r2SCAN meta-GGA predicts that BiAu3O6 [C2/m] has a second-order elastic constant C$_{11}$ of 165 GPa, a second-order elastic constant C$_{12}$ of 90.1 GPa, a second-order elastic constant C$_{13}$ of 97.3 GPa, a second-order elastic constant C$_{22}$ of 244 GPa, a second-order elastic constant C$_{23}$ of 76.3 GPa and a second-order elastic constant C$_{33}$ of 107 GPa.

r2SCAN meta-GGA gives BaTaRuAs$_2$ (barium tantalum ruthenium arsenide) [I$\bar{4}$m2, #119] a second-order elastic constant C$_{11}$ of 133 GPa, a second-order elastic constant C$_{12}$ of 82.5 GPa, a second-order elastic constant C$_{13}$ of 62.7 GPa, a second-order elastic constant C$_{33}$ of 112 GPa, a second-order elastic constant C$_{44}$ of 19.4 GPa and a second-order elastic constant C$_{66}$ of 35.1 GPa.

r2SCAN meta-GGA gives intermetallic Ti$_4$V$_2$In$_5$ [P2/m, #10] a second-order elastic constant C$_{46}$ of 5.4 GPa.

r2SCAN meta-GGA gives Mn$_2$CrVSe$_6$ (manganese chromium vanadium selenide) [R3, #146] a second-order elastic constant C$_{11}$ of 123 GPa, a second-order elastic constant C$_{12}$ of 54.4 GPa, a second-order elastic constant C$_{13}$ of 58.3 GPa, a second-order elastic constant C$_{33}$ of 109 GPa, a second-order elastic constant C$_{44}$ of 37.5 GPa and a second-order elastic constant C$_{14}$ of -5.8 GPa.

r2SCAN meta-GGA predicts that NaTl$_3$Cu$_4$Te$_2$O$_{12}$ [C2/m, #12] has a second-order elastic constant C$_{44}$ of 49.1 GPa, a second-order elastic constant C$_{55}$ of 21.7 GPa, a second-order elastic constant C$_{66}$ of 8.0 GPa, a second-order elastic constant C$_{15}$ of 6.0 GPa, a second-order elastic constant C$_{25}$ of -4.7 GPa and a second-order elastic constant C$_{35}$ of -17.9 GPa.

r2SCAN meta-GGA gives intermetallic NiPtGa$_6$ [C2/m, #12] a second-order elastic constant C$_{11}$ of 163 GPa, a second-order elastic constant C$_{12}$ of 53.8 GPa, a second-order elastic constant C$_{13}$ of 70.0 GPa, a second-order elastic constant C$_{22}$ of 102 GPa, a second-order elastic constant C$_{23}$ of 67.1 GPa and a second-order elastic constant C$_{33}$ of 158 GPa.

r2SCAN meta-GGA gives intermetallic NiCu$_3$ [I4/mmm, #139] a second-order elastic constant C$_{11}$ of 231 GPa, a second-order elastic constant C$_{12}$ of 143 GPa, a second-order elastic constant C$_{13}$ of 163 GPa, a second-order elastic constant C$_{33}$ of 218 GPa, a second-order elastic constant C$_{44}$ of 111 GPa and a second-order elastic constant C$_{66}$ of 93.6 GPa.

r²SCAN+rVV10 gives RbYGeS$_4$ [P2$_1$/m, #11] (remark: elastically unstable) a second-order elastic constant C$_{46}$ of -4.6 GPa.

r2SCAN meta-GGA predicts that Fe$_8$Co$_2$Si (iron cobalt silicide) [C2/m, #12] has a second-order elastic constant C$_{46}$ of 8.1 GPa.

r²SCAN+rVV10 predicts that Ga$_3$AsTe$_3$ [Pmn2$_1$, #31] has a second-order elastic constant C$_{11}$ of 94.0 GPa, a second-order elastic constant C$_{12}$ of 10.3 GPa, a second-order elastic constant C$_{13}$ of 27.1 GPa, a second-order elastic constant C$_{22}$ of 78.3 GPa, a second-order elastic constant C$_{23}$ of 27.5 GPa and a second-order elastic constant C$_{33}$ of 64.3 GPa.

r2SCAN meta-GGA predicts that Zr3Pd4Cu2 [C2/m] has a second-order elastic constant C$_{46}$ of -3.9 GPa.

r2SCAN meta-GGA gives intermetallic Fe$_2$Pd$_6$Ag [C2/m, #12] a second-order elastic constant C$_{46}$ of 0.6 GPa.

r²SCAN+rVV10 predicts that La$_2$SnTe (lanthanum tin telluride) [C2/c, #15] has a second-order elastic constant C$_{46}$ of 0.6 GPa.

r2SCAN meta-GGA gives BaSn$_2$O$_3$ (barium tin oxide) [Imma, #74] a second-order elastic constant C$_{44}$ of 4.6 GPa, a second-order elastic constant C$_{55}$ of 1.7 GPa and a second-order elastic constant C$_{66}$ of 25.1 GPa.

r2SCAN meta-GGA predicts that intermetallic LaMgZn [Pmma, #51] has a second-order elastic constant C$_{11}$ of 83.5 GPa, a second-order elastic constant C$_{12}$ of 27.8 GPa, a second-order elastic constant C$_{13}$ of 29.0 GPa, a second-order elastic constant C$_{22}$ of 47.4 GPa, a second-order elastic constant C$_{23}$ of 23.8 GPa and a second-order elastic constant C$_{33}$ of 93.6 GPa.

r²SCAN+U gives Sr$_2$V$_3$O$_8$ (strontium vanadium oxide) [C2/m, #12] a second-order elastic constant C$_{44}$ of 51.2 GPa, a second-order elastic constant C$_{55}$ of 66.6 GPa, a second-order elastic constant C$_{66}$ of 25.5 GPa, a second-order elastic constant C$_{15}$ of 6.6 GPa, a second-order elastic constant C$_{25}$ of 3.2 GPa and a second-order elastic constant C$_{35}$ of -7.1 GPa.

r²SCAN+rVV10 gives Bi$_2$S$_3$ (bismuth sulfide) [C2/m, #12] (remark: elastically unstable) a second-order elastic constant C$_{44}$ of 34.0 GPa, a second-order elastic constant C$_{55}$ of 9.1 GPa, a second-order elastic constant C$_{66}$ of -6.4 GPa, a second-order elastic constant C$_{15}$ of -1.9 GPa, a second-order elastic constant C$_{25}$ of 2.7 GPa and a second-order elastic constant C$_{35}$ of -6.2 GPa.

r2SCAN meta-GGA predicts that Nb$_3$SnC$_2$ (niobium tin carbide) [P6$_3$/mmc, #194] has a second-order elastic constant C$_{11}$ of 330 GPa, a second-order elastic constant C$_{12}$ of 106 GPa, a second-order elastic constant C$_{13}$ of 147 GPa, a second-order elastic constant C$_{33}$ of 329 GPa and a second-order elastic constant C$_{44}$ of 96.2 GPa.

r2SCAN meta-GGA predicts that intermetallic Ba$_4$SnBi [I4$_1$/amd, #141] has a second-order elastic constant C$_{11}$ of 44.4 GPa, a second-order elastic constant C$_{12}$ of 11.3 GPa, a second-order elastic constant C$_{13}$ of 11.0 GPa, a second-order elastic constant C$_{33}$ of 44.8 GPa, a second-order elastic constant C$_{44}$ of 7.2 GPa and a second-order elastic constant C$_{66}$ of 7.0 GPa.

r2SCAN meta-GGA predicts that Sr$_7$Pd$_4$O$_{15}$ (strontium palladium oxide) [Pc, #7] has a second-order elastic constant C$_{11}$ of 219 GPa, a second-order elastic constant C$_{12}$ of 73.8 GPa, a second-order elastic constant C$_{13}$ of 79.3 GPa, a second-order elastic constant C$_{22}$ of 171 GPa, a second-order elastic constant C$_{23}$ of 74.2 GPa and a second-order elastic constant C$_{33}$ of 151 GPa.

r²SCAN+rVV10 gives K$_2$SrThS$_4$ (potassium strontium thorium sulfide) [P2/m, #10] a second-order elastic constant C$_{44}$ of 25.5 GPa, a second-order elastic constant C$_{55}$ of 23.4 GPa, a second-order elastic constant C$_{66}$ of 29.4 GPa, a second-order elastic constant C$_{15}$ of -6.4 GPa, a second-order elastic constant C$_{25}$ of 8.1 GPa and a second-order elastic constant C$_{35}$ of -0.7 GPa.

r2SCAN meta-GGA predicts that CaB$_4$O$_6$F$_2$ [P$\bar{1}$, #2] has a second-order elastic constant C$_{24}$ of -6.0 GPa, a second-order elastic constant C$_{25}$ of -0.9 GPa, a second-order elastic constant C$_{26}$ of -17.1 GPa, a second-order elastic constant C$_{34}$ of -6.7 GPa, a second-order elastic constant C$_{35}$ of -1.3 GPa and a second-order elastic constant C$_{36}$ of 3.2 GPa.

r2SCAN meta-GGA gives TiIrP (titanium iridium phosphide) [Pnma, #62] a second-order elastic constant C$_{11}$ of 339 GPa, a second-order elastic constant C$_{12}$ of 189 GPa, a second-order elastic constant C$_{13}$ of 175 GPa, a second-order elastic constant C$_{22}$ of 362 GPa, a second-order elastic constant C$_{23}$ of 170 GPa and a second-order elastic constant C$_{33}$ of 441 GPa.

r2SCAN meta-GGA gives Ba$_2$In$_4$GaGe$_3$ (barium indium gallium germanide) [P$\bar{4}$m2, #115] a second-order elastic constant C$_{11}$ of 59.2 GPa, a second-order elastic constant C$_{12}$ of 57.9 GPa, a second-order elastic constant C$_{13}$ of 27.4 GPa, a second-order elastic constant C$_{33}$ of 77.9 GPa, a second-order elastic constant C$_{44}$ of 22.7 GPa and a second-order elastic constant C$_{66}$ of 18.3 GPa.

r²SCAN+rVV10 gives AgGaTe$_2$ (silver gallium telluride) [P2$_1$/c, #14] a second-order elastic constant C$_{46}$ of -2.4 GPa.

r2SCAN meta-GGA predicts that intermetallic TaPt$_6$Ga [P4/mmm, #123] has a second-order elastic constant C$_{11}$ of 355 GPa, a second-order elastic constant C$_{12}$ of 208 GPa, a second-order elastic constant C$_{13}$ of 202 GPa, a second-order elastic constant C$_{33}$ of 343 GPa, a second-order elastic constant C$_{44}$ of 104 GPa and a second-order elastic constant C$_{66}$ of 119 GPa.

r²SCAN+rVV10 predicts that SeS$_2$ [P1, #1] has a second-order elastic constant C$_{24}$ of 1.0 GPa, a second-order elastic constant C$_{25}$ of 0.3 GPa, a second-order elastic constant C$_{26}$ of 0.4 GPa, a second-order elastic constant C$_{34}$ of -4.0 GPa, a second-order elastic constant C$_{35}$ of -1.2 GPa and a second-order elastic constant C$_{36}$ of -0.4 GPa.

r²SCAN+U predicts that NiGeSbO$_6$ [P$\bar{3}$1c, #163] has a second-order elastic constant C$_{11}$ of 329 GPa, a second-order elastic constant C$_{12}$ of 144 GPa, a second-order elastic constant C$_{13}$ of 94.5 GPa, a second-order elastic constant C$_{33}$ of 199 GPa, a second-order elastic constant C$_{44}$ of 74.8 GPa and a second-order elastic constant C$_{15}$ of -9.3 GPa.

r²SCAN+rVV10 gives Mn$_4$In$_4$Se$_5$S$_5$ [Cm, #8] a second-order elastic constant C$_{11}$ of 55.6 GPa, a second-order elastic constant C$_{12}$ of 17.1 GPa, a second-order elastic constant C$_{13}$ of 21.8 GPa, a second-order elastic constant C$_{22}$ of 85.8 GPa, a second-order elastic constant C$_{23}$ of 37.2 GPa and a second-order elastic constant C$_{33}$ of 77.7 GPa.

r²SCAN+rVV10 gives HgZn$_2$Te$_3$ (mercury zinc telluride) [Cc, #9] a second-order elastic constant C$_{44}$ of 17.8 GPa, a second-order elastic constant C$_{55}$ of 17.6 GPa, a second-order elastic constant C$_{66}$ of 23.3 GPa, a second-order elastic constant C$_{15}$ of 7.5 GPa, a second-order elastic constant C$_{25}$ of -7.3 GPa and a second-order elastic constant C$_{35}$ of 0.3 GPa.

r2SCAN meta-GGA gives CsGd(CO$_3$)$_2$ [P$\bar{1}$, #2] a second-order elastic constant C$_{24}$ of 9.0 GPa, a second-order elastic constant C$_{25}$ of 2.1 GPa, a second-order elastic constant C$_{26}$ of -1.5 GPa, a second-order elastic constant C$_{34}$ of 0.1 GPa, a second-order elastic constant C$_{35}$ of -0.2 GPa and a second-order elastic constant C$_{36}$ of -1.4 GPa.

r2SCAN meta-GGA predicts that Ac$_3$AuO$_6$ (actinium gold oxide) [P2/m, #10] has a second-order elastic constant C$_{46}$ of -1.6 GPa.